We ran ωB97X-D3(BJ) on the reactant complex of the gas-phase ligand exchange MoH2(O)Cl2 + AlH3 → MoH3(O)Cl + AlH2Cl (singlet) and found that its Al–Cl distance (bond formed in the reaction) is 4.14 Å and its aluminum-chlorine bond order from Mayer analysis for the bond that the reaction forms is 0.00.